a shorted capacitor of polar (Pca21) Hf0.5Zr0.5O2 (001) between Mo(110) electrodes, 8 cation planes thick, ordered alloy, at -2% biaxial strain, bcc Mo strained to fit the film, abrupt single-domain model, polarization counted from cubic fluorite
functional: r²SCAN+rVV10
remark: the same calculation in HSE06 missed its lab check
electron SBH at the interface on the tail side of the polarization vector: 1.89 eV
n-type SBH (polarization into the interface): 1.97 eV
hole Schottky barrier height with polarization pointing away from the interface: 2.73 eV
φBp at the interface where P points from the film into the electrode: 2.65 eV

reaction SiCH3* + H* → CH4* + Si* on Si-terminated tetragonal MoSi2(112) precovered with 14.5 O per nm², 1.24 nm² cell
functional: RPBE//rev-vdW-DF2
remark: the surface itself rearranges; the layer rearranges into a higher form than its reference, and a lower one may exist; the layer has a lower arrangement that the search missed; may include a further rebuilding of the surface; a lower minimum lies just before the saddle
ETS − EIS, with the reactants adsorbed separately as the initial state: 1.74 eV

gas-phase dissociative electron attachment e⁻ + Ge(tBu)Cl3 → GeCl3⁻ + tBu
functional: ωB97M-V//ωB97X-D3(BJ)
remark: not checked against measurements
Eth (thermochemical, 0 K): -0.75 eV

the reaction NH* + O* → OH* + N* on Si-terminated C49-TiSi2(021) (axes a < c < b)
functional: RPBE//rev-vdW-DF2
remark: not checked against measurements
reaction energy at infinite separation of the adsorbed species: 0.29 eV

the gas-phase dissociative ionization e⁻ + GaCl2(OH) → GaCl(OH)⁺ + Cl + 2 e⁻
functional: PBE0-D3(BJ)//ωB97X-D3(BJ)
remark: not checked against measurements
Eth (thermochemical, 0 K): 12.13 eV

the reaction CCCC* → CCC* + C* on Ru(10-15)
functional: rev-vdW-DF2
remark: not checked against measurements
reaction energy at infinite separation of the adsorbed species: -0.07 eV

one N-for-Si substitution 5.3 Å deep in ZrSi2(021) with Si termination, axes c < a < b
functional: rev-vdW-DF2
remark: this method missed its lab check on pure metals
substitution energy E_sub with NH3 gas minus 3/2 H2 as the N reservoir and solid Si as the Si reservoir: 2.93 eV

gas-phase dissociative electron attachment e⁻ + AlCl(NHMe) → Al(NHMe) + Cl⁻
functional: ωB97M-V//ωB97X-D3(BJ)
remark: not checked against measurements
Eth (thermochemical, 0 K): -0.37 eV

Si(001)/Si2N2O system, Si dangling bond (backed by three Si, a centre of the Pb family) near the interface, 0.8 Å into the Si from interface 1, total charge 0, reaction: Si• + HF → Si-F + H
functional: HISS
remark: one path at one site in one model; the released atom ends up bonded, not free; an end point may not be fully relaxed; the path dips below its start; not checked against measurements
initial-state energy relative to the isolated neutral dangling bond and gas-phase HF: 0.41 eV

silica, O knock-on, α-quartz structure, bonded to 2 Si, 180-atom cell at 0 K, kicked about 3° off the line of one of its bonds, away from that neighbour, 43° from pointing at a bonded neighbour, 109° from the c axis, on a line that passes 1.1 Å from the Si atom 1.2 Å ahead
functional: r²SCAN molecular dynamics
maximum displacement of the primary knock-on atom after a recoil of 11.9 eV: 1.43 Å
maximum displacement of the primary knock-on atom after a recoil of 14.3 eV: 1.75 Å
maximum displacement of the primary knock-on atom after a recoil of 17.2 eV: 2.29 Å
maximum displacement of the primary knock-on atom after a recoil of 18.8 eV: 2.73 Å
maximum displacement of the primary knock-on atom after a recoil of 20.6 eV: 4.24 Å

OH⁻ attack on the germanium model cluster Ge(GeH3)3-H in water with cleavage of the Ge–H bond, 3 further explicit waters, etchant at 1 mol/L, direct path with no adduct
functional: PBE0-D3(BJ)/SMD//B3LYP-D4
remark: this method missed its lab check; no saddle was found, so a constrained structure stands in for it
Gibbs free energy of the first transition state (Ge-O bond formation and Ge-H bond cleavage) relative to the separated reactants at 25 °C: 130.8 kJ mol⁻¹

decomposition of adsorbed Co(CO)3 to adsorbed Co(CO)2 and adsorbed CO on Al/Co-terminated CoAl(110)
functional: RPBE//rev-vdW-DF2
remark: this method puts whole depositions too far uphill
reaction energy at infinite separation of the adsorbed species: -0.70 eV

the aqueous equilibrium [InCl2(H2O)4]⁺ + Cl⁻ ⇌ [InCl3(H2O)3] + H2O
functional: LC-ωPBE-D3(BJ)/SMD//B3LYP-D4 with no outer waters
remark: the same calculation in ωB97M-V/SMD missed its lab check; the method's mean absolute error on like measurements is 8.8 log units
decadic logarithm of the complexation constant at 25 °C: 9.6

nickel monosilicide [Pnma], phosphorus trapped by the silicon vacancy, P next to 6 Ni and 2 Si, including the vacancy's formation, P taken from PH3 with release of H2, removed Si referred to the pure element
functional: r2SCAN
remark: not checked against measurements
energy of solution ΔE_sol (ZPE not included): 0.18 eV
heat of solution with zero-point correction: -0.01 eV

an isolated pair of neutral Ne and Al atoms, lowest electronic state found, classical scattering by the repulsive part of the potential, Ne striking Al at rest, by laboratory energy
functional: scalar-relativistic r²SCAN
remark: not checked against measurements
nuclear stopping cross section per target atom at a projectile energy of 175 eV: 191 eV Å²
nuclear stopping cross section per target atom at a projectile energy of 524 eV: 316 eV Å²
nuclear stopping cross section per target atom at a projectile energy of 1748 eV: 421 eV Å²
nuclear stopping cross section per target atom at a projectile energy of 5244 eV: 504 eV Å²

osmium [P63/mmc]
functional: RPBE
cohesion energy: 7.60 eV per atom
measured: cohesive energy = 787 kJ/mol (sublimation enthalpy at 298 K)

amorphous Ga2O3, Ga atom (bonded to 4 O at 1.81 to 1.87 Å) (the higher in coupling of 2 such), defect-free, quenched sample 1
functional: r2SCAN
remark: such values missed their lab check; a learned potential made the glass
⁷¹Ga quadrupole coupling constant (C_Q): 19.2 MHz
η (EFG): 0.77

a-HfO2 with an OH site density of 6.7 sites/nm², reaction [CH3O3S]* + HfCp(NMe2)3 → NMe2* + [CH3O3S]Hf(C5H5)(NMe2)2* (HfCp(NMe2)3 = (cyclopentadienyl)tris(dimethylamido)hafnium) at a full inhibitor layer of methanesulfonic acid (bound by MeSO3H + OH* → CH3SO3* + H2O; 4.2 per nm²), 1.19 nm² cell, gas at 10 Pa
functional: transition-state theory on HSE06-D3(BJ)//r²SCAN+rVV10
remark: not checked against measurements; from a constrained structure, not a true saddle; in the adsorbed product the ligand only bridges to the surface; one patch of a glass that a learned potential made; other bonds change too; with estimated vibrations
lg(k_rev/s⁻¹), T = 250 °C: -1.9

Si3H8 on the silicon-terminated IrSi(011) surface, Miller index referred to axes b < a < c
functional: optB88-vdW//rev-vdW-DF2
remark: the same calculation in rev-vdW-DF2 missed its lab check on binding energies; some starts fell apart, so it may be short-lived
adsorption Gibbs free energy ΔG_ads(T, p) at T = 200 °C and p = 10 Pa, harmonic approximation: 0.61 eV
adsorption Gibbs free energy ΔG_ads(T, p) at T = 300 °C and p = 10 Pa, harmonic approximation: 0.86 eV
adsorption Gibbs free energy ΔG_ads(T, p) at T = 400 °C and p = 10 Pa, harmonic approximation: 1.11 eV

Si(110)/SiO2 system, Si dangling bond (backed by three Si, a centre of the Pb family) near the interface, 0.9 Å into the Si from interface 1, total charge 0, reaction: Si• + HCl → Si-Cl + H
functional: RPBE
remark: one path at one site in one model; the released atom ends up bonded, not free; not checked against measurements
forward energy barrier: 0.21 eV
reverse barrier: 1.17 eV
ΔE_rxn: -0.96 eV

gas-phase electron-impact dissociative ionization e + GaF2Br → GaF2⁺ + Br + 2e
functional: CCSD(T)//ωB97X-D3(BJ)
remark: not checked against measurements
Eth (thermochemical, 0 K): 12.83 eV

dipolar dissociation (DD) channel e⁻ + GaOI → I⁻ + [GaO]⁺ + e⁻ (gas phase)
functional: B2GP-PLYP-D3(BJ)//ωB97X-D3(BJ)
remark: not checked against measurements
Eth (thermochemical, 0 K): 9.75 eV

pristine Mo(110), Si atom (bonded to 2 H, and to 3 Mo of the surface) of intact adsorbed SiH4, coverage 0.89 per nm²
functional: r²SCAN on r²SCAN+rVV10 geometries
remark: partly dissociated, with a bond stretched by over 18%; at best metastable, as a reacted form is lower
ground-state Bader charge of Si: 1.52 e
net Bader charge of the core-ionized silicon atom, core-hole charge included: 0.45 e
Bader electrons gained by the adsorbate upon core-hole creation (overestimates the charge transfer): 1.47

amorphous Ga-Zn oxide (Ga:Zn = 1:5), Ga atom (neighbours O at 1.84, 1.86, 1.86 and 1.87 Å; nearest metal Zn at 3.00 Å; 4.69 Å from the defect) at an O vacancy (charge +1; the missing O was bonded to 1 Ga and 2 Zn; nearest metals Zn at 1.5 Å, Zn at 1.8 Å, Ga at 2.9 Å, Zn at 3.0 Å and Zn at 3.5 Å)
functional: LAK on r²SCAN geometries
remark: not checked against measurements; a learned potential made the glass; it may ionize in a larger cell; the isotropic part lacks core polarization; this form is never the stable one in HSE06
isotropic hyperfine parameter for ⁶⁹Ga: 167 MHz
⁶⁹Ga principal HFCC (smallest in magnitude): 161 MHz
gallium-69 principal hyperfine parameter A of intermediate magnitude: 161 MHz
principal ⁶⁹Ga hyperfine coupling constant of largest magnitude: 180 MHz

polar orthorhombic (space group No. 29) ZrO2 co-substituted with Gd (6.25% of cation sites) and Sc (6.25% of cation sites) plus compensating O-site vacancies (3.12% of O sites), stress-free, one quasi-random Zr28Gd2Sc2O62 cell, single domain, axis 1 the long one and 3 along the polarization as counted from fluorite
functional: r²SCAN+rVV10
remark: not checked against measurements; a more distorted form of the stress-free polar phase is lower
elastic modulus C11: 342 GPa
elastic modulus C22: 366 GPa
elastic modulus C33: 375 GPa
elastic modulus C23: 128 GPa
elastic modulus C13: 116 GPa
elastic modulus C12: 143 GPa

baddeleyite (zirconium dioxide), Te_O, on the O site with 4 Zr neighbours at a mean 2.21 Å, net spin 1 μB at charge +3 and 0 μB at charge +2, in a metastable form at charge +2
functional: HISS
remark: it has rearranged away from the named sites; one charge is never the lowest (negative U); such values missed their lab check
emission FWHM at 0 K for electron capture in charge state +3: 0.57 eV

gas-phase Pt(CO)2(OH2) fragmentation yielding Pt(CO)(OH2) and CO
functional: B2GP-PLYP-D3(BJ)//ωB97X-D3(BJ)
remark: not checked against measurements
0 K bond dissociation energy: 0.96 eV

amorphous In-Ga-Zn oxide (In:Ga:Zn = 4:2:3), H atom (of a hydroxyl; nearest O at 0.982 and 1.96 Å; its O has Zn at 1.98 Å (which has 4 O), In at 2.17 Å (5 O), In at 2.58 Å (5 O)) at interstitial H (charge +1; as a hydroxyl; nearest metals Zn at 2.5 Å, In at 2.6 Å, In at 2.9 Å, In at 3.1 Å and Ga at 3.2 Å)
functional: LAK on r²SCAN geometries
remark: such values missed their lab check, which had only other elements; a learned potential made the glass
²H quadrupole coupling constant C_Q: 0.244 MHz
η (EFG): 0.06

amorphous In-Ga oxide (In:Ga = 1:1), In atom (bonded to 6 O; to 5 O without the defect; 3.90 Å from the defect) at an O vacancy holding one H (charge -1; as H on metal; the missing O was bonded to 1 In and 2 Ga; nearest metals In at 1.5 Å, Ga at 1.7 Å, Ga at 2.7 Å, Ga at 3.5 Å and In at 3.7 Å)
functional: r2SCAN
remark: not checked against measurements; a learned potential made the glass; metals trap two of the electrons, and in HSE06 such forms are almost never as stable as charge +1; without the cell's charged background, about 0.2 eV higher per unit of positive charge; with the core hole its sign may differ
In 1s binding energy shift in the initial-state approximation, relative to the In mean in the pristine film: -0.35 eV
initial-state In 1s core-level shift (CLS) from the same atom's binding energy in the pristine structure: -0.16 eV

cristobalite-like GeSe2 [I-42d], Sb on Se's site
functional: HSE06
remark: the host's gap may be too narrow; not checked against measurements
transition level ε(0/+) measured from the VBM: 0.83 eV
donor ionization energy (0/+): 1.64 eV
acceptor ionization energy (-/0): 1.68 eV
transition level ε(-/0) measured down from the CBM: 0.79 eV

magnesium oxide, Bi_Mg, charge +1, no free-carrier scattering
functional: PBEsol (partly with r²SCAN force constants) + T-matrix and Boltzmann transport
remark: the same calculation in r2SCAN missed its lab check on dopants that give free carriers; the defect's scattering is probably a little low
phonon thermal conductivity at 300 K and a defect density of 1 × 10¹⁷ cm⁻³: 54.2 W/(m·K)
300 K lattice thermal conductivity at a defect density of 1E18 cm-3: 53.6 W/(m·K)
κph (T = 300 K, n_def = 1 × 10¹⁹ cm⁻³): 49.3 W/(m·K)
lattice thermal conductivity at 300 K for a defect concentration of 1 × 10²⁰ cm⁻³: 32.7 W/(m·K)
κ_lat(300 K) at a defect concentration of 1×10²¹ cm⁻³: 11.1 W/(m·K)

reaction Al(acac)(CH3)* → Al(CH3)* + acac* on Ni(111), acac: acetylacetonate
functional: optB88-vdW//rev-vdW-DF2
remark: the same calculation in rev-vdW-DF2 missed its lab check
forward activation barrier from the adsorbed reactant: 1.16 eV